DFT results

[r2SCAN+D3(BJ)] Ga4TeSe2S [Pm]: heat of formation = -0.63 eV atom⁻¹
[HSE06] Ag7Cu2 [C2/m, monoclinic], (100)-oriented surface, thickness t = 4.3 Å (remark: doubtful): mean density of states in a window of roughly ±0.2 eV centred on EF = 0.298 states/eV per atom
[r²SCAN] Sc3RhCo2Ge3 [Amm2, orthorhombic], (010)-oriented surface, thickness t = 22.1 Å: mean density of states in a window of roughly ±0.2 eV centred on EF = 0.594 states/eV per atom
[HSE06] In2Ga4P5As [R3, rhombohedral], sulfur dopant on a phosphorus site (next to 4 Ga), substituted fraction x = 1/10 (remark: doubtful: it includes the strain energy of another functional's geometry): substitution energy = 0.86 eV
[r²SCAN] Cu4Cd2Si2Te5S3 [P1, triclinic]: V/N = 24.5 Å3/atom
[OFR2] Ba2SrTiAl2O9 [P-3m1, trigonal] (remark: doubtful: it includes the strain energy of another functional's geometry): heat of formation = -2.87 eV atom⁻¹
[PBEsol] HfNbTi3C5 [I4mm, tetragonal], (110)-oriented surface, thickness t = 4.4 Å: workfunction = 3.66 eV
[mBEEF] Tl2WCl4Br2 [C2/m], neutral Tl vacancy, 36-atom cell: mean density of states in a window of roughly ±0.4 eV centred on EF = 0.833 states/eV per atom
[r2SCAN0] MgAlGaHfO6 [R3] (remark: doubtful: it includes the strain energy of another functional's geometry): alloy formation enthalpy from the R3 parent compounds MgGa2HfO6 and MgAl2HfO6 = 4.358 meV/atom
[PBEsol] SmTlSe2 [R-3m, rhombohedral]: net magnetization = 1.27 μ_B/atom
[HSE06] ZrTi2V3C6 [P-1, triclinic], neutral titanium vacancy defect, 24 atoms/cell: mean density of states in a window of roughly ±0.4 eV centred on EF = 0.220 states/eV per atom
[rVV10] WMo3Se8 [P-6m2], P substituting for Se (site 3 of 4), 12.5% P (remark: doubtful): net spin magnetic moment per cell = 0.200 Bohr magnetons, maximum atom-resolved spin moment = 0.062 Bohr magnetons